Q: What does ωB97M-V//ωB97X-D3(BJ) give for non-resonant production of the fragment ion pair Ru⁺ + OAc⁻ by electron impact on gaseous Ru(OAc) (remark: not checked against measurements; an atom's spin-orbit lowering may be too small)?
A: The thermochemical threshold energy at 0 K is 7.57 eV.

Q: What does r2SCAN give for oxygen at the Σ5 (210)[001] symmetric tilt grain boundary in fcc copper (ground-state solute position, one solute per 0.86 nm² of boundary)?
A: The shortest O-Cu distance from the solute is 1.94 Å, the Bader charge of the O solute is -1.11 e and the Voronoi volume of the O solute is 9.6 Å³.

Task: estimate the binary-encounter-Bethe (BEB) theory on Hartree-Fock orbitals with an ωB97M-V threshold result for gaseous ZrI4 (name: zirconium tetraiodide) (remark: not checked against measurements; Hartree-Fock's electronic state may differ from DFT's).
Answer: total electron-impact ionization cross section at 10 eV 0.301 Å², total electron-impact ionization cross section at 12 eV 2.10 Å², total electron-impact ionization cross section at 15 eV 7.23 Å², total electron-impact ionization cross section at 20 eV 13.8 Å², total electron-impact ionization cross section at 30 eV 20.6 Å² and total electron-impact ionization cross section at 50 eV 24.2 Å²

Task: estimate the r2SCAN result for an O atom (bonded to 1 In, 1 Ga and 2 Zn; 2.42 Å from the defect) at interstitial H (charge -1; as H on metal; nearest metals Zn at 1.6 Å, Zn at 1.7 Å, Ga at 2.3 Å, Zn at 2.8 Å and In at 3.1 Å) in amorphous multicomponent oxide with In, Ga and Zn cations in a mole ratio of 1:3:6 (remark: such values missed their lab check; a learned potential made the glass; usually not the lowest form at this charge).
Answer: quadrupole coupling C_Q of ¹⁷O -2.60 MHz and field-gradient asymmetry η 0.71

Q: What does r2SCAN give for an O atom (neighbours In at 2.11 Å (which has 5 O), In at 2.17 Å (4 O), In at 2.18 Å (6 O), In at 2.29 Å (6 O); 3.33 Å from the defect) at an O vacancy (charge +1; the missing O was bonded to 2 In and 1 Ga; nearest metals In at 1.8 Å, In at 2.1 Å, Ga at 2.6 Å, Ga at 3.2 Å and Ga at 3.4 Å) in amorphous indium gallium oxide with an atomic In:Ga ratio of 2:1 (remark: not checked against measurements; a learned potential made the glass; this form is never the stable one in HSE06)?
A: The isotropic ¹⁷O hyperfine coupling is -33.3 MHz, the principal ¹⁷O hyperfine value (smallest in size) is -25.3 MHz, the principal ¹⁷O hyperfine value (middle in size) is -25.4 MHz and the principal ¹⁷O hyperfine value (largest in size) is -49.2 MHz.

Task: estimate the r²SCAN+rVV10 result for the reaction O-H* + Ru(cymene)(chd) → O-Ru(chd)(cymene·H)* (Ru(cymene)(chd) = (1,3-cyclohexadiene)(p-cymene)ruthenium) at a full inhibitor layer of acetic acid (bound by AcOH + OH* → C2H3O2* + H2O; 3.4 per nm²), less one molecule per cell, on amorphous SiO$_2$ with 4.1 OH/nm² (1.45 nm² surface unit cell) (remark: an unconfirmed saddle; one patch of a glass that a learned potential made; the slab has a lower form).
Answer: Bader charge of the reacting O atom at the transition state -1.45 e, Bader charge of the reacting H atom at the transition state 0.41 e, Bader charge of the reacting Ru atom at the transition state 0.73 e and Bader charge of the reacting C atom at the transition state -0.15 e

Q: What does r²SCAN+rVV10 give for a free-standing slab model of the anatase (I41/amd) TiO$_2$ (101) surface containing 4 cation layers (2×1 cell, with 2 × (O replaced by 2 F) on each face per 39 Å² cell) (remark: not checked against measurements; these methods wrongly put other TiO2 phases below rutile)?
A: The energy relative to the bulk rutile (P42/mnm) phase and free HF and H2O at 0 K is -145.1 meV per cation and the energy of the crystal that it was cut from relative to the bulk rutile (P42/mnm) phase is -4.3 meV per cation.

Task: estimate the r²SCAN+rVV10//PBE0-D3(BJ) result for the gas-phase reaction Al(CH2CHCH2)(C2H5)2 → AlH(CH2CHCH2)(C2H5) + C2H4 (remark: the same calculation in ωB97M-V missed its lab check).
Answer: reaction enthalpy at 298 K 125.6 kJ/mol

Task: estimate the binary-encounter-Bethe (BEB) theory on Hartree-Fock orbitals with an ωB97M-V threshold result for gaseous BH2(OEt) (name: ethoxyborane) (remark: not checked against measurements).
Answer: peak total electron-impact ionization cross section 9.02 Å² and electron energy at the peak of the ionization cross section 80 eV

Task: estimate the rev-vdW-DF2 result for adsorbed cyclo[C(CH)CCCHCH] on the Si-terminated PtSi(011) surface (axes b < a < c) (remark: this method missed its lab check).
Answer: formation energy (against CH4(g) and H2(g)) 7.81 eV

Task: estimate the transition-state theory on rev-vdW-DF2//r²SCAN+rVV10 (no better than guessing on published processes) result for the initial uptake of tricarbonyl(2,3-dimethylbutadiene)ruthenium after the inhibitor bis(dimethylamino)dimethylsilane (100 Pa; a layer with a one-molecule gap in each cell wherever it stays) on bare Ru(0001) versus amorphous SiO2 with 4.1 OH per nm² (precursor at 10 Pa) (remark: this method missed its lab check on sticking probabilities; first steps on ideal surfaces, not a film's selectivity; one patch of a glass that a learned potential made; the slab has a lower form; this approach missed its lab check on selectivity; uptake on Ru(0001) may be too high; uptake on SiO2 may be too high).
Answer: log10 of the uptake rate on Ru(0001) over that on SiO2 (150 °C) 24.6 and log10 of the uptake rate on Ru(0001) over that on SiO2 (250 °C) 21.3

Task: estimate the LAK on r²SCAN geometries result for an O atom (bonded to 1 In, 2 Ga and 1 Zn; to 1 In, 1 Ga and 1 Zn without the defect; 3.07 Å from the defect) at an O vacancy (charge +2; the missing O was bonded to 1 In, 1 Ga and 2 Zn; nearest metals Zn at 1.6 Å, In at 2.3 Å, Zn at 2.3 Å, Ga at 2.7 Å and In at 3.4 Å) in a-InGaZnO$_4$ obtained at a quenching rate of 270 K ps⁻¹ (remark: such values missed their lab check; a learned potential made the glass).
Answer: quadrupole coupling C_Q of ¹⁷O 3.18 MHz

Q: What does transition-state theory on optB88-vdW//r²SCAN+rVV10 give for the reaction HfCp(NMe2)3 → C11H22HfN3* + H* (by C-H scission; HfCp(NMe2)3 = (cyclopentadienyl)tris(dimethylamido)hafnium) at a full inhibitor layer of iodoethane (bound by EtI → C2H4* + I* + ½ H2; 2.5 per nm²) on Ru(0001) (clean surface) (1.57 nm² slab cell, gas phase at 10 Pa) (remark: not checked against measurements; a product has no bond to the surface, and might desorb; an unconfirmed saddle; assumes that the H is carried off; with estimated vibrations)?
A: The log10 of the net rate per site in s⁻¹, ignoring competing reactions (150 °C) is -3.6, the log10 of the net rate per site in s⁻¹, ignoring competing reactions (250 °C) is -4.2 and the log10 of the net rate per site in s⁻¹, ignoring competing reactions (350 °C) is -4.7.

Q: What does binary-encounter-Bethe (BEB) theory on Hartree-Fock orbitals with an ωB97M-V threshold give for gaseous Rh(SiH3)(CO)4 (name: tetracarbonyl(silyl)rhodium) (remark: not checked against measurements; Hartree-Fock's electronic state may differ from DFT's)?
A: The peak total electron-impact ionization cross section is 18.8 Å² and the electron energy at the peak of the ionization cross section is 88 eV.

Task: estimate the DD-PBE0 on HSE06 geometries result for Mg substituting for Al (MgAl) in 2H-AlN (charge 0, spin 1/2, about C3v symmetry, nucleus: N with 3 Al at 1.84 to 1.88 Å and 1 Mg at 1.99 Å, 3.33 Å from the atom with the most spin, mean of 3 alike).
Answer: isotropic ¹⁴N hyperfine coupling a 1.36 MHz, axial ¹⁴N hyperfine coupling b (A∥ = a + 2b) 2.10 MHz and net spin on the atom (in its Voronoi cell) 0.038 electrons

Task: estimate the r²SCAN+rVV10 result for one N atom on free-standing pristine monolayer 1H-MoS2 (remark: barely checked against measurements; a lower state that displaces an atom of the sheet isn't counted).
Answer: binding energy (at its deepest site, against the free atom, positive if bound) 1.11 eV and energy relative to ½ N2 (at its deepest site) 3.66 eV

Q: What does RPBE//rev-vdW-DF2 give for the P* adlayer on NiSi(010) (Ni/Si termination, b < a < c) (1.16 nm² surface supercell) (remark: not checked against measurements)?
A: The mean formation energy per adsorbate (14.7 per nm², against PH3(g) and H2(g)) is -0.19 eV.

Q: What does scalar-relativistic r²SCAN give for an isolated pair of neutral Lu and Tl atoms (lowest electronic state found, classical scattering by the repulsive part of the potential, by centre-of-mass energy) (remark: not checked against measurements)?
A: The momentum-transfer cross section (at 100 eV) is 5.78 Å², the momentum-transfer cross section (at 300 eV) is 3.75 Å², the momentum-transfer cross section (at 1000 eV) is 2.22 Å² and the momentum-transfer cross section (at 3000 eV) is 1.30 Å².

Q: What does r²SCAN+rVV10 give for the reaction Zn (adatom) + Ga (top layer) → Zn (top layer) + Ga (adatom) (incorporation of an adatom) on clean GaN(11$\bar{2}$0) surface (surface cell area 1.14 nm²)?
A: The Bader charge of the Zn atom (as an adatom) is 0.32 e and the Bader charge of the Zn atom (in the top layer) is 1.05 e.

Q: What does r2SCAN give for an O atom (bonded to 2 In and 2 Zn; 3.69 Å from the defect) at interstitial H (charge -1; as a hydroxyl; nearest metals Zn at 2.4 Å, Zn at 2.5 Å, Zn at 2.6 Å, Zn at 2.6 Å and Zn at 2.7 Å) in amorphous In-Zn oxide (In:Zn = 1:3) (remark: such values missed their lab check; a learned potential made the glass; it may ionize in a larger cell; metals trap two of the electrons, and in HSE06 such forms are almost never as stable as charge +1; the sign means little, as η is near 1)?
A: The quadrupole coupling C_Q of ¹⁷O is 1.61 MHz and the field-gradient asymmetry η is 0.98.

Task: estimate the CCSD(T)//ωB97X-D3(BJ) result for the gas-phase ion-pair formation e⁻ + SiMe3(NCO) → SiMe2(NCO)⁺ + CH3⁻ + e⁻ (remark: not checked against measurements).
Answer: thermochemical threshold energy at 0 K 10.49 eV

Q: What does optB88-vdW//rev-vdW-DF2 give for C–C bond cleavage (C2* → 2 C*) on the Si-terminated (110) surface of Mo$_3$Si (remark: not checked against measurements)?
A: The reaction energy (each species adsorbed separately) is 1.43 eV.

Task: estimate the ωB97M-V//ωB97X-D3(BJ) result for the production of SiH$_3$⁻ plus Ir(CO)$_4$ by dissociative attachment of a free electron to vapor-phase Ir(SiH$_3$)(CO)$_4$ (remark: not checked against measurements).
Answer: thermochemical threshold energy at 0 K 1.58 eV

Q: What does r2SCAN give for monoclinic (P21/c) Hf0.5Zr0.5O2 with Ba on 3.12% of the cation sites and compensating vacancies on 1.56% of the O sites (clamped to the polar phase's (111) plane at 0% biaxial strain, in its own lowest orientation, one quasi-random Zr16Hf15BaO63 cell) (remark: not checked against measurements)?
A: The shortest edge of the pseudocubic cell is 5.117 Å, the middle edge of the pseudocubic cell is 5.216 Å and the longest edge of the pseudocubic cell is 5.415 Å.